Calculated properties

| compound | symmetry | case | theory | remark | result |
|---|---|---|---|---|---|
| tetragonal (P42/nmc) Hf0.5Zr0.5O2 with Al on 18.8% of the cation sites and compensating vacancies on 4.69% of the O sites | - | stress-free, one quasi-random Hf13Zr13Al6O61 cell | r2SCAN+rVV10 | this method missed its lab check; the tetragonal cell is distorted, and is tetragonal only on average | relative energy (polar Pca2_1 phase = 0) -72.4 meV per formula unit |
| TiN | Fm-3m | free-standing 2.99 nm thick (110) film, 20 atomic layers, 300 K, current along [1-10], by projection on atomic spheres | DFT (r2SCAN) | - | layer-resolved ballistic conductance fraction (layer 7 from the top, mixed Ti–N plane) 5.2 %; layer-resolved ballistic conductance fraction (layer 8 from the top, mixed Ti–N plane) 5.0 %; layer-resolved ballistic conductance fraction (layer 9 from the top, mixed Ti–N plane) 4.8 %; layer-resolved ballistic conductance fraction (layer 10 from the top, mixed Ti–N plane) 5.2 % |
| monoclinic HfO₂ | P2₁/c | O-site C (C_O), charge +3, spin 1/2, on the O site with 3 Hf at a mean 2.08 Å, about C1 symmetry, nucleus: Hf with 6 O at 2.06 to 2.19 Å and 1 C at 2.31 Å, 2.31 Å from the atom with the most spin | PBEsol on HSE06 geometries | the isotropic part lacks core polarization | ¹⁷⁷Hf Fermi contact hyperfine interaction 14.1 MHz; axial hyperfine constant b of hafnium-177 with A∥ = a + 2b 10.5 MHz |
| reaction of SiHCl₃ with HI to form SiCl₃I and H₂ in the gas phase | - | - | ωB97M-V//ωB97X-D3(BJ) | - | κ_Eck at 100 °C for the highest-lying TS 1.8; κ_Eck at 200 °C for the highest-lying TS 1.4; κ_Eck at 300 °C for the highest-lying TS 1.3; κ_Eck at 400 °C for the highest-lying TS 1.2 |
| clean (110) surface of tungsten | - | Mo atom (in C5MoO5; bonded to 5 C, and to 4 W of the surface) of reacted Mo(CO)6 (split into C5MoO5 (on W) and CO (on W)), adsorbed at an areal density of 0.88/nm² | r2SCAN+rVV10 | other products may be lower | shortest Mo–C bond 2.05 Å; longest Mo-C bond distance 2.19 Å; closest Mo–W contact distance to the surface 2.73 Å; Mo-W bond length to surface (max) 3.22 Å; height above the topmost non-hydrogen atom of the adsorbate-free surface 2.2 Å |
| gaseous InCl3(PH3) | - | name: trichloro(phosphine)indium | ωB97X-D3(BJ) | - | charge on the In atom from Hirshfeld population analysis (HPA) 0.50 e; Hirshfeld partial charge on each chlorine atom -0.28 e; Hirshfeld charge of the phosphine ligand 0.33 e |
| the gas-phase ligand exchange SnCl4 + Al(CH3)3 → Sn(CH3)Cl3 + Al(CH3)2Cl | - | - | ωB97M-V//ωB97X-D3(BJ) | not checked against measurements | Δ‡H at 298 K (singlet PES, referenced to separated reactants) -8.8 kJ/mol |
| amorphous oxide of In and Zn in the atomic ratio 1:3 | - | O atom (bonded to 1 In and 3 Zn; 2.70 Å from the defect) at an O vacancy holding two H (charge +2; as one H on metal and a hydroxyl; the missing O was bonded to 3 In and 1 Zn; nearest metals Zn at 2.1 Å, In at 2.1 Å, In at 2.2 Å, In at 2.7 Å and Zn at 2.8 Å) | DFT (r2SCAN) | such values missed their lab check; a learned potential made the glass | oxygen-17 quadrupolar coupling C_Q 2.64 MHz; quadrupolar asymmetry parameter η_Q 0.89 |
| the gas-phase reaction BiMe3 → BiMe2 + Me | - | - | ωB97M-V//PBE0-D3(BJ) | not checked against measurements | reaction enthalpy for bond cleavage at 298 K 213.4 kJ/mol; Gibbs free energy of reaction at 298 K and 1 bar 166 kJ/mol; Gibbs free energy of reaction at 500 K and 1 bar 134 kJ/mol; Gibbs free energy of reaction at 700 K and 1 bar 101 kJ/mol |
| gas-phase dissociative electron attachment e⁻ + GeHMe2 → GeMe2 + H⁻ | - | - | ωB97M-V//ωB97X-D3(BJ) | not checked against measurements; a structure keeps a stray imaginary mode | thermochemical threshold E_th(0 K) 1.46 eV |
| Ga-O bond-breaking step in the aqueous HF etching of In, Ga, Zn or Sn oxide (e.g. IGZO or ITO, modeled by the Ga(OH)₂(H₂O)-OZn(OH)(H₂O)₂ cluster) | - | plus 3 explicit H2O, etchant conc. 1 M, route beginning with attachment of the incoming group to the metal | PBE0-D3(BJ)/SMD//B3LYP-D4 | this method missed its lab check; the metal has fewer neighbors than in many solids, so may react far more easily than its film; the metal may hold too few waters; ωB97M-V's barriers on metals are below measured ones; forms with a further bridge, which can be much lower, were left out | ΔG‡(25 °C, largest rise from reactants or any earlier minimum) 31.5 kJ/mol; lg(k/s⁻¹) per bond from Eyring theory at 25 °C and c(etchant) = 1 mol/L 7.3 |
| gas-phase EI fragmentation pathway CoI(CO)₂ + e⁻ → [CoI(CO)]⁺ + CO + 2e⁻ | - | - | PBE0-D3(BJ)//ωB97X-D3(BJ) | not checked against measurements; a ground state's spin is unsure | thermochemical threshold E_th(0 K) 9.49 eV |